Computed values

With rev-vdW-DF2, we obtain for the surface reaction O2(ad) → 2 O(ad) on Ru(10-15) with coadsorbed C2H5 (5.9 nm⁻²) (lateral cell area: 1.35 nm²) (remark: the layer has a lower arrangement that the search missed; the layer rearranges into a higher form than its reference, and a lower one may exist; the search may have missed a lower arrangement of the layer) a d(O–O) at the saddle point for the bond being cleaved of 1.58 Å, a magnitude of the TS imaginary frequency with the slab atoms held fixed of 506 1/cm, a q_ads(TS), net Bader charge of -0.97 e and a ZPE(TS) − ZPE(reactant state) of -0.03 eV.
With rev-vdW-DF2, we obtain for O2(ads) → 2 O(ads) on Pt(111) a d(O–O) at the saddle point for the bond being cleaved of 2.05 Å, a magnitude of the TS imaginary frequency with the slab atoms held fixed of 40 1/cm, a q_ads(TS), net Bader charge of -1.01 e and a ZPE(TS) − ZPE(reactant state) of -0.03 eV.